Computed values

Calculations on a neutral S atom on Si's site in Cl-passivated Si(001)-(2×1) (2.36 nm² simulation cell) with r2SCAN+rVV10 (remark: includes a rearrangement of the surface) yield an average bond length between S in the outermost atomic layer and its host neighbors of 2.33 Å and a mean length of the S atom's bonds to the host (in the third atomic layer (under a dimer row)) of 2.29 Å.